Computed values

crystal, case, method, remark, result
gaseous W(CO)3(N2), name: tricarbonyl(dinitrogen)tungsten, G0W0@ωB97X-D3(BJ)//ωB97X-D3(BJ), not checked against measurements, "EB of occupied level 13 (numbered from the HOMO, degenerate levels grouped) 35.1 eV"
OH adsorbed on a fluorinated MgO(111) surface with 13.1 F per nm² in bridging sites, "coverage 1.09 per nm², intact", RPBE-D3//r2SCAN+rVV10, not checked against measurements, "adsorption energy, negative when adsorption is favourable -0.13 eV"
amorphous In-Zn mixed oxide with a molar In-to-Zn ratio of 2:1, "O atom (bonded to 3 In and 1 Zn; 2.88 Å from the defect) at an O vacancy holding one H (charge +1; as H on metal; the missing O was bonded to 2 In and 2 Zn; nearest metals Zn at 2.2 Å, Zn at 2.3 Å, In at 2.3 Å, In at 2.6 Å and In at 3.0 Å)", r2SCAN, "not checked against measurements; a learned potential made the glass; without the cell's charged background, about 0.2 eV higher per unit of positive charge; with the core hole its sign may differ", initial-state chemical shift of the O 1s binding energy from its mean in the defect-free film 0.26 eV; defect-induced initial-state shift in the O 1s binding energy of the same atom 0.20 eV
bare W(110), "ordered monolayer of the carboxylic acid C13H23F3O2 (R-COOH → RCOO* + ½ H2, R = 12,12,12-trifluorododecyl)", r2SCAN+rVV10 on rev-vdW-DF2 geometries, "this kind of calculation missed its lab check; at one density or more, a carboxylate has bent over, and binds through its carbon too", "optimal packing density among 3.54, 4.04 and 4.72 (lowest energy per molecule) 3.54 molecules/nm²"
InN (P63mc) with O on 1.39% of the N sites (4.5×10²⁰ cm⁻³), "periodic array of neutral dopants, at the undoped r2SCAN lattice, no spin-orbit coupling", r2SCAN, the same calculation in HSE06 missed its lab check, EF relative to the VB edge 1.293 eV; optical band gap widening 1.328 eV; electron Drude effective mass 0.337 m_0; unscreened Drude plasma energy 1.35 eV
amorphous oxide with a metal composition of In:Ga:Zn = 2:1:3, "O atom (bonded to 1 In and 3 Zn; 2.88 Å from the defect) at interstitial H (charge -1; as a hydroxyl; nearest metals Zn at 2.5 Å, Zn at 2.6 Å, Zn at 2.6 Å, Ga at 2.7 Å and In at 2.7 Å)", HSE06 on r2SCAN geometries, "such values missed their lab check; a learned potential made the glass; it may ionize in a larger cell; metals trap two of the electrons, and in HSE06 such forms are almost never as stable as charge +1", ¹⁷O quadrupole coupling constant (C_Q) -1.98 MHz
gas-phase dissociative ionization e⁻ + GeH(OMe)3 → Ge(OMe)3 + H⁺ + 2 e⁻, -, CCSD(T)//ωB97X-D3(BJ), not checked against measurements, thermodynamic threshold energy at 0 K 17.18 eV
AlClI2 adsorbed on Al/Co-terminated CoAl(110) precovered with 6.6 Cl per nm², 0.91 nm² cell, rev-vdW-DF2, "this method missed its lab check on clean surfaces; the layer rearranges into a higher form than its reference, and a lower one may exist; an adsorbate has partly split; an adsorbed state may be short-lived", adsorption energy relative to that on the clean surface (positive = destabilized) 2.53 eV
the reaction HCOOH* → HCO* + OH* on Ru(0001) precovered with 0.6 cymene per nm², "1.59 nm² cell, cymene: p-cymene", rev-vdW-DF2, this method missed its lab check on clean surfaces' barriers, Ea from the adsorbed reactant 0.27 eV
SF6 adsorbed at the hydroxylated (111) facet of bixbyite-structured Y2O3 bearing 3.1 bridging OH groups per nm², "coverage 0.52 per nm², intact", r2SCAN+rVV10, "not checked against measurements; at best metastable, as a reacted form is lower in r2SCAN+rVV10", "adsorption energy, negative when adsorption is favourable -0.46 eV"
Mg_Ga substituent at a Ga dangling-bond site with three N back-bonds near the SiO2/polar-GaN interfaces, "0.6 Å into the GaN from interface 1, the Ga face, (0001), of GaN against SiO2", HISS, one site in one model; shallow levels aren't counted, stable charge state q for EF anywhere in the GaN band gap 0.00 e
amorphous indium gallium zinc oxide (In:Ga:Zn = 2:1:2 in atomic ratio) with interstitial oxygen, "at a site where it rests at charge 0 as a peroxide ion, with O bonded to Ga at 1.97 Å, In at 2.24 Å, and O bonded to Zn at 1.98 Å, Zn at 2.00 Å, Zn at 2.43 Å, Fermi level at the conduction band minimum, against ½O2", r2SCAN, "a learned potential made the glass; not checked against measurements, and a related check on crystals missed; one site in one model; includes a lasting rearrangement of the glass", energy required to form the defect in charge state 0 0.58 eV
amorphous In-Ga oxide (In:Ga = 1:2), "O atom (bonded to 1 In and 2 Ga; 2.88 Å from the defect) at interstitial H (charge -1; as H on metal; nearest metals Ga at 1.7 Å, In at 2.1 Å, Ga at 2.5 Å, Ga at 3.1 Å and Ga at 3.4 Å)", LAK on r2SCAN geometries, such values missed their lab check; a learned potential made the glass; usually not the lowest form at this charge, ¹⁷O quadrupole coupling constant (C_Q) 5.15 MHz
Si(100)-(2×1) passivated with one Br per dimer atom (two per dimer), "etch step (*Si)2SiBr2 + Br2(g) → (*Si)SiBr3 + *SiBr (Br2 breaking the Si-Si back bond; once the site has reacted with 1 Br2), 1.18 nm² cell", r2SCAN+rVV10, includes the strain of a crowded layer; one ligand starts as a bridge to another atom, zero-point correction to the adsorption energy before reaction 0.01 eV
amorphous oxide with a metal composition of In:Ga:Zn = 5:1:6, O atom (of those within 4 Å) whose 1s level changes most at an O vacancy holding two H (charge 0), r2SCAN, such values missed their lab check; a learned potential made the glass; some sites include a lasting rearrangement of the glass, average absolute ¹⁷O quadrupole coupling constant C_Q for 6 sites 2.31 MHz; 6-site minimum of the magnitude of C_Q = eQV_zz/h for O-17 1.51 MHz; ¹⁷O C_Q magnitude (max of 6 sites) 3.11 MHz; 1σ width of the distribution of oxygen-17 quadrupolar coupling (C_Q) magnitudes over 6 sites 0.54 MHz
V_O defect in the vicinity of the interface between a-Al2O3 and the (11-20) surface of ZnO, "5.6 Å into the ZnO from interface 2, at a site bonded to 4 Zn", HSE06, one site in one model; shallow levels aren't counted, equilibrium trap charge state with the Fermi level at Ev of ZnO 2 e; equilibrium charge state with EF at the conduction band edge of ZnO 0.00 e
amorphous In-Ga mixed oxide with a molar In-to-Ga ratio of 1:5, "O atom (neighbours Ga at 1.85 Å (which has 4 O), Ga at 1.99 Å (5 O), In at 2.25 Å (6 O)), defect-free, quenched sample 4, 1 eV broadening, energy scale calibrated to ZnO's measured peak", r2SCAN with half a core hole, such values missed their lab check; a learned potential made the glass, O K-edge absorption onset at a cross section of 0.25 Mb 531.79 eV; O K-edge XAS centroid (528–548 eV) 538.98 eV; photon energy of the 1st of 4 absorption maxima at the oxygen K edge 534.2 eV; O K-edge photoabsorption peak location (no. 2 of 4) 536.3 eV; position of the 3rd of 4 oxygen K-edge X-ray absorption peaks 539.8 eV; O K-edge XANES peak energy (peak 4 of 4) 545.3 eV
the reaction AlH(dmap)* → Al(dmap)* + H* on Al/Cu-terminated θ-CuAl2(101), dmap: 1-dimethylamino-2-propoxide, rev-vdW-DF2, this method puts whole depositions too far uphill, "energy change of the surface reaction, each species adsorbed on its own -0.12 eV"
one additional O atom incorporated in an amorphous Cu50Zr50 matrix, "in one cell, at the most stable site, with nearby atoms Zr 2.19, Zr 2.23, Zr 2.27, Zr 2.30, Zr 2.41, Zr 2.46 Å away", r2SCAN, a learned potential made the glass, "lowest of the three O vibrational frequencies with host atoms fixed 286 cm⁻¹; O local vibrational mode (LVM) frequency (middle of three, fixed host) 369 cm⁻¹; highest of the three O vibrational frequencies with host atoms fixed 445 cm⁻¹"
the aqueous cleavage of the W-O bond of WO2(OH)-OWO2OH (a cluster model of WO3) by HF, "3 further explicit waters, etchant at 1 mol/L, a path on which the metal first binds the new group", ωB97M-V/C-PCM//B3LYP-D4, "this method missed its lab check; includes the metal's uptake of water; the metal may hold too few waters; forms with a further bridge, which can be much lower, were left out", Gibbs free energy of the product complex relative to the separated reactants at 25 °C -62.2 kJ mol⁻¹
bare (111)-oriented rhodium surface, "ordered monolayer of the sulfonic acid C4H10O3S (R-SO3H → RSO3* + ½ H2, R = butyl), 3.22 molecules per nm², 1 per cell", optB88-vdW on rev-vdW-DF2 geometries, not checked against measurements, reaction energy per molecule relative to the uncoated surface and gas-phase molecules (negative = favorable) -1.62 eV
a shorted capacitor of polar (Pca21) Hf0.5Zr0.5O2 (001) between O-ended RuO2(100) electrodes, "8 cation planes thick, ordered alloy, rutile RuO2 strained to fit the film, abrupt single-domain model, polarization counted from cubic fluorite, with 1/2 O added and 1/2 H added for each outermost cation at its top interface, polarized toward the top interface, planes counted from the interface that the polarization points away from", r2SCAN+rVV10, not checked against measurements, "layer-projected DOS at the Fermi energy, cation layer 1 0.049 per eV per cation; layer-projected DOS at the Fermi energy, cation layer 2 0.0032 per eV per cation; layer-projected DOS at the Fermi energy, cation layer 3 0.00046 per eV per cation; layer-projected DOS at the Fermi energy, cation layer 4 3.7e-05 per eV per cation; layer-projected DOS at the Fermi energy, cation layer 5 2.9e-05 per eV per cation; layer-projected DOS at the Fermi energy, cation layer 6 0.00021 per eV per cation"
LiF(100), "ligand transfer F* + SiCl(CH3)3 → Cl* + SiF(CH3)3, which hands Cl to a top Li atom (originally bonded to 5 F), 1.18 nm² cell", r2SCAN+rVV10, the product has a lower form, Cl-Li distance of the newly formed bond in the product 2.28 Å
"hydrogen-occupied oxygen vacancy (one H) in a-In-Al-Zn-O, metal atomic ratio In:Al:Zn = 3:1:2", "Fermi level at the conduction band minimum, against ½O2 and ½H2", HSE06 (relaxed in HSE06), a learned potential made the glass; not checked against measurements, "σ(E_f) over sites, q = +1 0.61 eV"